Computed values

the reaction CHCHCCH* + O* → CHCCHC* + OH* on Rh(100)
functional: harmonic transition-state theory on optB88-vdW//rev-vdW-DF2
remark: the same calculation in rev-vdW-DF2 missed its lab check on barriers
log₁₀(k1/s⁻¹), forward step, per site with θ = 1 for each adsorbed reactant, T = 200 °C: 0.9
log₁₀(k1/s⁻¹), forward step, per site with θ = 1 for each adsorbed reactant, T = 300 °C: 3.0
log₁₀(k1/s⁻¹), forward step, per site with θ = 1 for each adsorbed reactant, T = 400 °C: 4.4
common logarithm of the rate constant of the back reaction in s⁻¹ per site, at 300 °C and unit coverages: 4.1

the reaction MoO2Br2* + SiI3* → MoO2Br* + SiBrI3* on Mo/Si-terminated tetragonal MoSi2(110)
functional: harmonic transition-state theory on r2SCAN+rVV10//rev-vdW-DF2
remark: the same calculation in rev-vdW-DF2 missed its lab check on barriers; a much lower path may exist
log₁₀(k1/s⁻¹), forward step, per site with θ = 1 for each adsorbed reactant, T = 200 °C: -2.5
log₁₀(k1/s⁻¹), forward step, per site with θ = 1 for each adsorbed reactant, T = 300 °C: 0.2
log₁₀(k1/s⁻¹), forward step, per site with θ = 1 for each adsorbed reactant, T = 400 °C: 2.2
common logarithm of the rate constant of the back reaction in s⁻¹ per site, at 300 °C and unit coverages: 7.0

the reaction CH3CH2CH2N(CH3)CH3* → CH3CHCH2N(CH3)CH3* + H* on Al/Cu-terminated θ-CuAl2(101)
functional: harmonic transition-state theory on optB88-vdW//rev-vdW-DF2
remark: the same calculation in rev-vdW-DF2 missed its lab check on barriers
log10 k_fwd (s⁻¹) at 200 °C: -4.0
log10 k_fwd (s⁻¹) at 300 °C: -1.1
log10 k_fwd (s⁻¹) at 400 °C: 0.9
common logarithm of the rate constant of the back reaction in s⁻¹ per site, at 300 °C and unit coverages: 2.4
log10 of the reactive uptake coefficient per gas-surface collision at T = 300 °C: -8.4

CoCl₂* → CoCl* + Cl* on H-precovered Al/Co-terminated CoAl(110) (6.6 H/nm²), A = 0.91 nm²
functional: harmonic transition-state theory on rev-vdW-DF2
remark: this method missed its lab check on clean surfaces' barriers; the saddle is mainly another motion than the bond's breaking
log10 k_fwd (s⁻¹) at 200 °C: 12.9
log10 k_fwd (s⁻¹) at 300 °C: 12.8
log10 k_fwd (s⁻¹) at 400 °C: 12.8
common logarithm of the rate constant of the back reaction in s⁻¹ per site, at 300 °C and unit coverages: 8.1
log10 of the reactive sticking probability at 300 °C, assuming no blocking by the layer: 0.0

the reaction SiH3N(CH3)2* → SiH2N(CH3)2* + H* on Si-terminated C54-TiSi2(111) precovered with 1.7 C6H6 per nm², 1.82 nm² cell
functional: harmonic transition-state theory on rev-vdW-DF2
remark: this method missed its lab check on clean surfaces' barriers; may be too fast, as any rise to the separated fragments isn't counted
log10 k_fwd (s⁻¹) at 200 °C: 12.9
log10 k_fwd (s⁻¹) at 300 °C: 13.0
log10 k_fwd (s⁻¹) at 400 °C: 13.0

the reaction PH* → H* + P* on Co/Si-terminated CoSi2(110)
functional: harmonic transition-state theory on r2SCAN+rVV10//rev-vdW-DF2
remark: the same calculation in rev-vdW-DF2 missed its lab check on barriers
log10 k_fwd (s⁻¹) at 200 °C: 10.4
log10 k_fwd (s⁻¹) at 300 °C: 11.0
log10 k_fwd (s⁻¹) at 400 °C: 11.4
common logarithm of the rate constant of the back reaction in s⁻¹ per site, at 300 °C and unit coverages: 6.2

elementary step N₂H₄* → NH₂NH* + H* on PF₃-covered Ir(111) with 2.9 preadsorbed PF₃ per nm², A = 1.03 nm²
functional: harmonic transition-state theory on rev-vdW-DF2
remark: this method missed its lab check on clean surfaces' barriers
log10 k_fwd (s⁻¹) at 200 °C: 6.2
log10 k_fwd (s⁻¹) at 300 °C: 7.3
log10 k_fwd (s⁻¹) at 400 °C: 8.1
common logarithm of the rate constant of the back reaction in s⁻¹ per site, at 300 °C and unit coverages: 4.8

reaction Al(N(CH3)2)(Me-amd)* → Al(Me-amd)* + N(CH3)2* on Al-terminated NiAl(100), Me-amd: N,N'-dimethylacetamidinate
functional: harmonic transition-state theory on optB88-vdW//rev-vdW-DF2
remark: the same calculation in rev-vdW-DF2 missed its lab check on barriers
log10 k_fwd (s⁻¹) at 200 °C: 5.3
log10 k_fwd (s⁻¹) at 300 °C: 6.8
log10 k_fwd (s⁻¹) at 400 °C: 7.8
common logarithm of the rate constant of the back reaction in s⁻¹ per site, at 300 °C and unit coverages: 3.7

elementary step CH₃CH₂I* → CH₂CH₂I* + H* on N(CH₃)₂-covered Mo(110) with 4.5 preadsorbed N(CH₃)₂ per nm², A = 1.12 nm²
functional: harmonic transition-state theory on optB88-vdW//rev-vdW-DF2
remark: the same calculation in rev-vdW-DF2 missed its lab check on clean surfaces' barriers; the program warned about an electronic state; the layer rearranges into a higher form than its reference, and a lower one may exist; a lower path, on which other bonds change too, may exist; may be too fast, as any rise to the separated fragments isn't counted; a reactant or product has no intact minimum
log10 k_fwd (s⁻¹) at 200 °C: 2.4
log10 k_fwd (s⁻¹) at 300 °C: 4.2
log10 k_fwd (s⁻¹) at 400 °C: 5.4

surface reaction TaBr₅* + H* ⟶ TaBr₄* + HBr* over Al-terminated Al₃Ta(110) with 17.2 nm⁻² of preadsorbed H, A = 1.4 nm²
functional: harmonic transition-state theory on RPBE//rev-vdW-DF2
remark: the surface itself rearranges; the layer rearranges into a higher form than its reference, and a lower one may exist; it may split as it lands; the barrier may be too high, as the path starts above the reactants' lowest state; close to its periodic image, so may depend on the cell's size; the search may have missed a lower arrangement of the layer; may include a further rebuilding of the surface; the path's real top is probably higher; only an estimate, as no saddle converged; may be too fast, as any rise to the separated fragments isn't counted
log₁₀(k1/s⁻¹), forward step, per site with θ = 1 for each adsorbed reactant, T = 200 °C: -25.0
log₁₀(k1/s⁻¹), forward step, per site with θ = 1 for each adsorbed reactant, T = 300 °C: -18.3
log₁₀(k1/s⁻¹), forward step, per site with θ = 1 for each adsorbed reactant, T = 400 °C: -13.6

decomposition of RuCl₄* to RuCl₃* + Cl* over aluminum-terminated RuAl(100) with preadsorbed hydrogen (16.7 atoms/nm²), A = 1.07 nm²
functional: harmonic transition-state theory on RPBE//rev-vdW-DF2
remark: the layer rearranges into a higher form than its reference, and a lower one may exist; it may split as it lands; may be too fast, as any rise to the separated fragments isn't counted
log10 k_fwd (s⁻¹) at 200 °C: 5.8
log10 k_fwd (s⁻¹) at 300 °C: 7.1
log10 k_fwd (s⁻¹) at 400 °C: 7.9

reaction AlH2(Me-amd)* → AlH(Me-amd)* + H* on Co(0001), Me-amd: N,N'-dimethylacetamidinate
functional: harmonic transition-state theory on RPBE//rev-vdW-DF2
remark: the barrier may be too low, as DFT didn't follow the whole path
log10 k_fwd (s⁻¹) at 200 °C: 13.0
log10 k_fwd (s⁻¹) at 300 °C: 13.1
log10 k_fwd (s⁻¹) at 400 °C: 13.1
common logarithm of the rate constant of the back reaction in s⁻¹ per site, at 300 °C and unit coverages: -2.3
log10 of the reactive uptake coefficient per gas-surface collision at T = 300 °C: -2.6

the reaction N2H4* → 2 NH2* on Ru(0001) precovered with 1.3 cod per nm², 1.59 nm² cell, cod: 1,5-cyclooctadiene
functional: harmonic transition-state theory on optB88-vdW//rev-vdW-DF2
remark: the same calculation in rev-vdW-DF2 missed its lab check on clean surfaces' barriers
log10 k_fwd (s⁻¹) at 200 °C: 11.7
log10 k_fwd (s⁻¹) at 300 °C: 12.0
log10 k_fwd (s⁻¹) at 400 °C: 12.2
common logarithm of the rate constant of the back reaction in s⁻¹ per site, at 300 °C and unit coverages: -5.3

reaction Sc(N(CH3)2)2* → Sc(N(CH3)2)* + N(CH3)2* on Sc/Si-terminated ScSi(010) (axes c < a < b)
functional: harmonic transition-state theory on rev-vdW-DF2
remark: this method missed its lab check on barriers; the saddle has no imaginary mode on a rigid slab
log10 k_fwd (s⁻¹) at 200 °C: 1.4
log10 k_fwd (s⁻¹) at 300 °C: 3.5
log10 k_fwd (s⁻¹) at 400 °C: 5.0
common logarithm of the rate constant of the back reaction in s⁻¹ per site, at 300 °C and unit coverages: 11.1

decomposition of adsorbed CH₂NN to adsorbed CH₂ and adsorbed N₂ on the Pt(111) surface
functional: harmonic transition-state theory on optB88-vdW//rev-vdW-DF2
remark: the same calculation in rev-vdW-DF2 missed its lab check on barriers
log10 k_fwd (s⁻¹) at 200 °C: 9.9
log10 k_fwd (s⁻¹) at 300 °C: 10.6
log10 k_fwd (s⁻¹) at 400 °C: 11.1
common logarithm of the rate constant of the back reaction in s⁻¹ per site, at 300 °C and unit coverages: 1.8

surface reaction SiHCl₃(ads) → SiCl₃(ads) + H(ads) on Ni/Si-terminated NiSi(111) initially covered with PF₃ at 2.6 per nm², A = 1.16 nm²
functional: harmonic transition-state theory on optB88-vdW//rev-vdW-DF2
remark: the same calculation in rev-vdW-DF2 missed its lab check on clean surfaces' barriers; may be too fast, as any rise to the separated fragments isn't counted
log10 k_fwd (s⁻¹) at 200 °C: 3.5
log10 k_fwd (s⁻¹) at 300 °C: 4.9
log10 k_fwd (s⁻¹) at 400 °C: 6.0
log10 of the reactive sticking probability at 300 °C, assuming no blocking by the layer: -7.0

reaction Al(dmap)I* → Al(dmap)* + I* on Al-terminated Ni2Al3(10-11), dmap: 1-dimethylamino-2-propoxide
functional: harmonic transition-state theory on rev-vdW-DF2
remark: this method missed its lab check on barriers
log10 k_fwd (s⁻¹) at 200 °C: 9.9
log10 k_fwd (s⁻¹) at 300 °C: 10.4
log10 k_fwd (s⁻¹) at 400 °C: 10.7
common logarithm of the rate constant of the back reaction in s⁻¹ per site, at 300 °C and unit coverages: 9.3

NiCl₂* dissociation to NiCl* + Cl* on the (100) face of Ni-terminated δ-Ni₂Si, axes chosen so that b < a < c, carrying 11.5 H per nm², A = 1.05 nm²
functional: harmonic transition-state theory on rev-vdW-DF2
remark: this method missed its lab check on clean surfaces' barriers
log10 k_fwd (s⁻¹) at 200 °C: 9.6
log10 k_fwd (s⁻¹) at 300 °C: 10.1
log10 k_fwd (s⁻¹) at 400 °C: 10.6
log10 of the reactive sticking probability at 300 °C, assuming no blocking by the layer: 0.0

the reaction Al(CH3CH(CH2)CH3)3Br* → Al(CH3CH(CH2)CH3)3* + Br* on Al-terminated D023-ZrAl3(110)
functional: harmonic transition-state theory on rev-vdW-DF2
remark: this method missed its lab check on barriers; no saddle was found on the path; a reactant or product has no intact minimum
log10 k_fwd (s⁻¹) at 200 °C: 12.1
log10 k_fwd (s⁻¹) at 300 °C: 12.6
log10 k_fwd (s⁻¹) at 400 °C: 12.9

Ni(CH₂CHCH₂)₂* dissociation to Ni(CH₂CHCH₂)(CH₂CCH₂)* + H* over Si-precovered, Si-terminated NiSi₂(111) (15.6 adatoms/nm²), A = 1.15 nm²
functional: harmonic transition-state theory on optB88-vdW//rev-vdW-DF2
remark: the same calculation in rev-vdW-DF2 missed its lab check on clean surfaces' barriers; the barrier may be too low, as DFT didn't follow the whole path; may be too fast, as any rise to the separated fragments isn't counted
log10 k_fwd (s⁻¹) at 200 °C: -4.8
log10 k_fwd (s⁻¹) at 300 °C: -1.4
log10 k_fwd (s⁻¹) at 400 °C: 1.0
log10 of the reactive uptake coefficient per gas-surface collision at T = 300 °C: -1.8

Si₂H₆* → 2 SiH₃* step on the Si-terminated TaSi₂(101̄2) surface at a precoverage of 7.9 CH₃O per nm², A = 1.53 nm²
functional: harmonic transition-state theory on optB88-vdW//rev-vdW-DF2
remark: the same calculation in rev-vdW-DF2 missed its lab check on clean surfaces' barriers; the surface itself rearranges; the layer rearranges into a lower form than its reference; an adsorbed state may be short-lived; it may split as it lands; the layer has a lower arrangement that the search missed; counts from the reactant's rearranged layer; the top may be too high, as its layer is in a higher form than the reactant's; the search may have missed a lower arrangement of the layer; may include a further rebuilding of the surface
log10 k_fwd (s⁻¹) at 200 °C: -13.2
log10 k_fwd (s⁻¹) at 300 °C: -9.2
log10 k_fwd (s⁻¹) at 400 °C: -6.4

reaction TaH2Cp2* → TaHCp2* + H* on N-terminated ε-TaN(10-11)
functional: harmonic transition-state theory on rev-vdW-DF2
remark: this method missed its lab check on barriers; an adsorbate's ring lies on the surface, and has nearly left its metal
log10 k_fwd (s⁻¹) at 200 °C: 11.6
log10 k_fwd (s⁻¹) at 300 °C: 11.9
log10 k_fwd (s⁻¹) at 400 °C: 12.2
common logarithm of the rate constant of the back reaction in s⁻¹ per site, at 300 °C and unit coverages: 5.6

MoO(OH)Br₂(a) + H(a) → MoOBr₂(a) + H₂O(a) on Mo₅Si₃(110) (Si-terminated)
functional: harmonic transition-state theory on rev-vdW-DF2
remark: this method missed its lab check on barriers; only an estimate, as no saddle converged
log₁₀(k1/s⁻¹), forward step, per site with θ = 1 for each adsorbed reactant, T = 200 °C: -4.9
log₁₀(k1/s⁻¹), forward step, per site with θ = 1 for each adsorbed reactant, T = 300 °C: -1.6
log₁₀(k1/s⁻¹), forward step, per site with θ = 1 for each adsorbed reactant, T = 400 °C: 0.7
common logarithm of the rate constant of the back reaction in s⁻¹ per site, at 300 °C and unit coverages: 6.0

SiH₃N(CH₃)₂* → SiH₂N(CH₃)₂* + H* step on Si-terminated t-WSi₂(112) at a CO precoverage of 9.6 nm⁻², A = 1.24 nm²
functional: harmonic transition-state theory on rev-vdW-DF2
remark: this method missed its lab check on clean surfaces' barriers; the surface itself rearranges; the layer rearranges into a lower form than its reference; an adsorbed state may be short-lived; the layer has a lower arrangement that the search missed; the barrier may be far too high, as the path may not begin at the reactant's lowest pose; the saddle has no imaginary mode on a rigid slab; counts from the reactant's rearranged layer; the search may have missed a lower arrangement of the layer; may include a further rebuilding of the surface; the layer is metastable; may be too fast, as any rise to the separated fragments isn't counted
log10 k_fwd (s⁻¹) at 200 °C: 5.9
log10 k_fwd (s⁻¹) at 300 °C: 7.1
log10 k_fwd (s⁻¹) at 400 °C: 7.9